DFT results

With TASK on r2SCAN+rVV10 geometries, we obtain for Ta-doped 2H-WS₂ (P63/mmc) with 3.12% of W sites substituted (5.7×10²⁰ cm⁻³) (bulk layered crystal, periodic array of neutral dopants, at the undoped r2SCAN+rVV10 lattice, no spin-orbit coupling) (remark: the same calculation in HSE06 missed its lab check) an optical m* for p-type carriers of 0.750 m0 and an unscreened plasma energy ħω_p of 1.03 eV.

With r2SCAN+rVV10, we obtain for acetylacetone (enol) adsorbed on amorphous SiO2 with 2.1 OSiMe3 and 2.1 OH per nm² (coverage 0.69 per nm², intact) (remark: one small patch, and a learned potential made the glass; the surface is metastable, as it has a lower form; at best metastable, as a reacted form is lower in r2SCAN+rVV10) a shortest H-bond distance r(H···O), surface-donated of 1.67 Å, a largest-magnitude change in O-H bond length on adsorption (signed) of -0.018 Å and a largest-magnitude change in C-O bond length on adsorption (signed) of 0.012 Å.

With rev-vdW-DF2, we obtain for the reaction (Cp)* → cyclo[CCHCHCHCH]* + H* on Rh(111) precovered with 4.0 CO per nm² (1.01 nm² cell) (remark: this method missed its lab check on clean surfaces' barriers) an activation energy from the adsorbed reactant of 1.23 eV, a reverse Ea relative to isolated adsorbed products of 0.40 eV and a ΔETS relative to the clean surface (gas-phase reference for both) of -0.19 eV.

Calculations on the ruthenium-containing Σ = 5 (001) twist boundary in face-centred cubic Cu (substituting for Cu, 3.13 solute atoms per nm²) with r²SCAN (remark: the functionals differ on the solute's moment) yield a Ru dopant magnetic moment of 0.98 μ_B.

Calculations on interstitial boron at a coherent (101̄2) twin boundary in Ru (P6₃/mmc) with PBEsol on r2SCAN geometries (remark: not checked against measurements; may be too low, as whole planes slid) yield a minimum segregation energy over the fault sites (E_seg < 0 when bound) of -1.022 eV.

With scalar-relativistic r2SCAN, we obtain for a free pair of neutral niobium and iodine atoms (lowest electronic state found, the interaction energy over the bare nuclei's repulsion) (remark: not checked against measurements) a screening function χ at an internuclear separation of 2.4 Å of -0.000228.

Calculations on wz-AlN:Mg,Zr with 4.17% Mg and 4.17% Zr as percentages of all cation sites (stress-free, one quasi-random Al44Mg2Zr2N48 cell) with r²SCAN yield a static dielectric constant in the c-plane, strain-clamped of 8.16 and an εzz (static, z ∥ c) at constant strain of 9.99.

Calculations on an extra Ru atom in amorphous HfO2 (charge -1, mean over cells' lowest sites) with r²SCAN (remark: this method missed its lab check; a learned potential made the glass) yield a dNN of Ru of 2.10 Å.

With ωB97X-D3(BJ), we obtain for an intermediate of the gas-phase ligand exchange NbI5 + Al(CH3)3 → Nb(CH3)I4 + Al(CH3)2I (singlet, with both the old and the new bonds) an Al–I distance (bond formed in the reaction) of 2.58 Å and a Mayer bond order for the aluminum–iodine bond established in the course of the reaction of 0.55.

Calculations on 3C-SiC (space group F-43m) doped with 1.8×10²¹ cm⁻³ Te occupying 3.7% of the Si sites (periodic array of neutral dopants, at the undoped r2SCAN lattice, site symmetry -43m, no spin-orbit coupling) with r²SCAN (remark: not checked against measurements; another form is close in energy, and other methods may prefer it) yield a number of delocalised electrons contributed per dopant of 2.

Calculations on a single Al adatom on a WS₂ monolayer (unreacted with the surface) with GGA-PBEsol (remark: the same calculation in r2SCAN+rVV10 missed its lab check) yield an adatom adsorption energy vs. free atom, sign chosen so that positive means bound of 1.32 eV.

Calculations on La3 Pd4 Si4 (Immm) (r2SCAN structure, axes a < b < c) with r²SCAN yield an average carrier speed at the Fermi level of 4.20 ×10⁵ m/s.

Calculations on a free-standing (100) film of 3 cation layers cut from θ (C2/m) Al2O3 (indexed on a 11.8 × 2.9 × 5.6 Å cell, bare) with HSE06 on r2SCAN+rVV10 geometries (remark: this method missed its lab check; the k-mesh can miss a band edge) yield an E_vac − E_VBM(bulk) on the side with the higher vacuum level of 10.48 eV and an ionisation energy I from bulk Ev at the face with lower E_vac of 7.79 eV.

Calculations on P42/nmc HfO₂ containing 12.5 cation% Ta and compensating cation vacancies on 3.12% of the cation sites (stress-free, one quasi-random Hf27Ta4O64 cell) with LDA (remark: the same calculation in r2SCAN+rVV10 missed its lab check; the tetragonal cell is distorted, and is tetragonal only on average; linear only in small fields) yield a tr(ε^S)/3 (static, relative) of 34.7, a lowest eigenvalue of the clamped static dielectric tensor of 22.1, an intermediate principal clamped static permittivity ε^S of 37.3 and a highest principal static k value at fixed strain of 44.8.

Calculations on yttrium-doped Al₀.₇₅Sc₀.₂₅N, hexagonal BN-like polymorph with planarity enforced, 8.33% cation-site doping (clamped to the wurtzite phase's (0001) plane at -1% biaxial strain, one quasi-random Al32Sc12Y4N48 cell) with r2SCAN+rVV10 yield an effective coordination number of aluminum of 3.3, a mean bond distance of Al to its bonded neighbours of 1.833 Å, an effective coordination number of yttrium of 4.3, a mean bond distance of Y to its bonded neighbours of 2.147 Å, an effective coordination number of scandium of 4.1 and a mean bond distance of Sc to its bonded neighbours of 2.028 Å.

With DD-PBE0 on HSE06 geometries, we obtain for Cr on Ga's site in wurtzite GaN (P63mc) (charge +1, spin 1, about C3v symmetry, nucleus: Cr with 4 N at 1.87 to 1.88 Å, part of the defect and with the most spin) (remark: not checked against measurements) a CQ(⁵³Cr) of -0.89 MHz.